Q: What does HSE give for CsRbCdNiF6 (space group F-43m) (spins ferromagnetic)?
A: The calculated band gap is 5.5 eV.

Task: estimate the LDA result for orthorhombic Ti2MoN3 (space group Immm) (at 12 GPa).
Answer: calculated band gap 0.0 eV

Q: What does HSE06+D3(BJ) give for monoclinic Pt3Se4Te2 (space group Cm) (at 1.5 GPa)?
A: The calculated band gap is 0.0 eV.

Q: What does HSE give for monoclinic YNbSe4 (space group C2/c)?
A: The calculated band gap is 0.4 eV.

Task: estimate the GGA-PBEsol result for tetragonal Nb2MnIn (space group P4/mmm).
Answer: calculated band gap 0.0 eV

Q: What does DD-r2SCANH give for trigonal CaMnTeSO8 (space group P3m1) (on the lattice of CaMgTeSO8)?
A: The calculated band gap is 4.5 eV.

Q: What does SCAN give for orthorhombic aluminum arsenate (AlAsO4) (space group C222_1)?
A: The calculated band gap is 4.8 eV.

Task: estimate the r²SCAN result for trigonal ScGaAl2O6 (space group P-3m1).
Answer: calculated band gap 4.1 eV

Q: What does M06-SX give for trigonal Hf3PtTe8 (space group P-3m1)?
A: The calculated band gap is 0.0 eV.

Q: What does HSE give for orthorhombic lead iron tantalate (Pb2FeTaO6) (space group Pmm2) (remark: not the ground state)?
A: The calculated band gap is 2.1 eV.

Q: What does DD-RSH-CAM give for tetragonal Li2WS4 (space group I-42m)?
A: The calculated band gap is 3.4 eV.

Task: estimate the r2SCAN+rVV10 result for tetragonal SnGe2SeTe2 (space group I4/mmm) (remark: doubtful: the gap is so narrow that the bands may be crossed or inverted).
Answer: calculated band gap 0.1 eV